DFT results

When Cr2 In1 Lu1 O8 (space group P-3m1) is calculated with MS-PBEl, the volume is 18.0 A^3/atom.